DFT results

We ran r2SCAN on In₂Mg₂S₅ [R3m] and found that its r²SCAN bandgap excluding SOC is 1.43 eV.